At the transition-state theory on rev-vdW-DF2//r2SCAN+rVV10 level, the reaction O-[C3H9Si]* + Ir(acac)3 → O-Ir(acac)2* + [C3H9Si]acac (Ir(acac)3 = tris(acetylacetonato)iridium) at a full inhibitor layer of (dimethylamino)trimethylsilane (bound by SiMe3(NMe2) + H* → SiC3H9* + C2H7N; 2.8 per nm²), less one molecule per cell, on a-SiO2 with a surface OH coverage of 4.1 per nm² (cell footprint 1.45 nm², gas pressure set to 10 Pa) (remark: not checked against measurements; a higher saddle may lie on the way; one patch of a glass that a learned potential made; the slab has a lower form; with estimated vibrations) shows a log10 of the net rate per site in s⁻¹, ignoring competing reactions (150 °C) of -37.3, a log10 of the net rate per site in s⁻¹, ignoring competing reactions (250 °C) of -31.0 and a log10 of the net rate per site in s⁻¹, ignoring competing reactions (350 °C) of -26.8.